Relaxed structures from a DFT study of the reaction H2O2* → 2 OH* on Ir(111) precovered with 2.9 CH2CHCH2 per nm²

They can include metastable forms and reference structures, such as a clean host or a free molecule. Learned potentials proposed many of the starting structures, and made any amorphous part.

A slab (C9H15Ir96), relaxed in rev-vdW-DF2 with the first 64 atoms held:
120
Lattice="10.9144 0 0 -5.4572 9.4522 0 0 0 27.5" pbc="T T F"
Ir 1.364 0.788 6
Ir 4.093 0.788 6
Ir 6.822 0.788 6
Ir 9.55 0.788 6
Ir 0 3.151 6
Ir 2.729 3.151 6
Ir 5.457 3.151 6
Ir 8.186 3.151 6
Ir -1.364 5.514 6
Ir 1.364 5.514 6
Ir 4.093 5.514 6
Ir 6.822 5.514 6
Ir -2.729 7.877 6
Ir 0 7.877 6
Ir 2.729 7.877 6
Ir 5.457 7.877 6
Ir 0 0 8.228
Ir 2.729 0 8.228
Ir 5.457 0 8.228
Ir 8.186 0 8.228
Ir -1.364 2.363 8.228
Ir 1.364 2.363 8.228
Ir 4.093 2.363 8.228
Ir 6.822 2.363 8.228
Ir -2.729 4.726 8.228
Ir 0 4.726 8.228
Ir 2.729 4.726 8.228
Ir 5.457 4.726 8.228
Ir -4.093 7.089 8.228
Ir -1.364 7.089 8.228
Ir 1.364 7.089 8.228
Ir 4.093 7.089 8.228
Ir 0 1.575 10.456
Ir 2.729 1.575 10.456
Ir 5.457 1.575 10.456
Ir 8.186 1.575 10.456
Ir -1.364 3.938 10.456
Ir 1.364 3.938 10.456
Ir 4.093 3.938 10.456
Ir 6.822 3.938 10.456
Ir -2.729 6.301 10.456
Ir 0 6.301 10.456
Ir 2.729 6.301 10.456
Ir 5.457 6.301 10.456
Ir -4.093 8.665 10.456
Ir -1.364 8.665 10.456
Ir 1.364 8.665 10.456
Ir 4.093 8.665 10.456
Ir 1.364 0.788 12.684
Ir 4.093 0.788 12.684
Ir 6.822 0.788 12.684
Ir 9.55 0.788 12.684
Ir 0 3.151 12.684
Ir 2.729 3.151 12.684
Ir 5.457 3.151 12.684
Ir 8.186 3.151 12.684
Ir -1.364 5.514 12.684
Ir 1.364 5.514 12.684
Ir 4.093 5.514 12.684
Ir 6.822 5.514 12.684
Ir -2.729 7.877 12.684
Ir 0 7.877 12.684
Ir 2.729 7.877 12.684
Ir 5.457 7.877 12.684
Ir 5.458 0.002 14.924
Ir -1.353 2.35 14.88
Ir 6.814 2.347 14.896
Ir 1.392 2.359 14.898
Ir 4.108 2.36 14.92
Ir -2.722 4.726 14.895
Ir 0.025 4.723 14.9
Ir 2.741 4.715 14.925
Ir 5.442 4.716 14.933
Ir -4.086 7.093 14.894
Ir -1.355 7.101 14.895
Ir 1.369 7.1 14.885
Ir 4.101 7.087 14.892
Ir -5.446 9.437 14.93
Ir -2.729 9.441 14.949
Ir 2.738 9.434 14.929
Ir 8.234 1.61 17.046
Ir 0.017 6.276 17.042
Ir 0.011 1.61 17.054
Ir 2.751 1.555 17.053
Ir 5.52 1.589 17.145
Ir -1.35 3.93 17.068
Ir 6.868 3.943 17.062
Ir -2.704 6.27 17.058
Ir 2.722 6.332 17.05
Ir 5.479 6.276 17.051
Ir 1.358 3.946 17.175
Ir -1.346 8.615 17.158
Ir -4.059 8.67 17.199
Ir 1.363 8.651 17.18
Ir 4.078 8.68 17.181
Ir 4.116 3.954 17.284
C 6 1.152 19.182
C -0.741 8.494 19.201
C 0.617 9.112 19.169
C 3.106 3.4 19.282
C 1.725 3.903 19.27
C 5.507 8.019 19.274
C -4.142 8.69 19.344
C 4.214 8.651 19.319
C 4.262 4.224 19.418
H 5.534 6.92 19.362
H 6.94 1.636 19.49
H 3.229 2.32 19.452
H -0.746 7.452 19.553
H 9.655 0.223 19.71
H 1.294 0.267 19.72
H 1.002 3.217 19.732
H 1.623 4.922 19.669
H 4.094 5.264 19.715
H 3.406 8.022 19.708
H -3.317 8.088 19.731
H 5.167 1.54 19.795
H 5.187 3.787 19.802
H 1.374 8.655 19.83
H -1.472 9.092 19.771
